CaTl2Br4 (#12) by r²SCAN => average electron effective mass 0.54 m0
CaSc2O4 (#11) by LDA => average electron effective mass 1.27 m0
Ra2ScBiO6 (#225) by PBEsol (remark: doubtful) => average electron effective mass 0.35 m0
SrPbF6 (Fm-3m) by PBEsol => average electron effective mass 0.93 m0